Calculated properties

When BaFe(SO4)2 [R-3] is calculated with r2SCAN+U, the formation energy is -2.08 eV per atom.